First-principles data

Measurements on unstrained Pt (Fm-3m) find a plasma energy of 5.1 eV. Measurements on unstrained Pt (fcc, Fm-3m) find a plasma energy of 5.15 eV (optical).
Task: estimate the PBEsol result for platinum (Pt) [No. 225] (+2.25% biaxial strain in the (111) plane, other dimensions held).
Answer: ⟨vF⟩ 4.068 10⁵ m/s, directionally averaged bare plasma frequency 8.537 eV, intraband plasma energy for polarisation parallel to the basal plane 8.405 eV, c-axis unscreened plasma energy 8.796 eV, bulk resistivity × MFP, directional mean 3.631 10⁻¹⁶ Ω m² and (ρλ)_ab 3.798 10⁻¹⁶ Ω m²

Task: estimate the r²SCAN result for In2SSe2 [No. 12].
Answer: ρ_calc 5.447 g/cm³, mean nearest-neighbour distance 2.640 Å, lattice parameter a 6.713 Å, b 11.92 Å, cell length c 6.711 Å and conventional unit-cell parameter β 107.6 deg

Task: estimate the PBEsol result for SrRhGa [No. 129].
Answer: compression modulus 41 GPa

Task: estimate the PBEsol result for CrRh2 [No. 63].
Answer: compression modulus 296 GPa

Task: estimate the r²SCAN result for Ca2AgAl7 [No. 115].
Answer: formation energy from the elements -0.3 eV per atom

Task: estimate the HSE06 result for Hg3SSe2 [No. 157].
Answer: calculated bandgap energy 0.0 eV

Q: What does HSE12s give for WGaS4 [No. 12]?
A: The mean atomic volume is 19 Å³/atom.

Q: What does PBEsol give for CsRbSbF5 [No. 38] (+0.8% biaxial strain in the (100) plane) (remark: without LO-TO splitting)?
A: The maximum zone-center phonon frequency (no LO-TO splitting) is 521 cm^-1.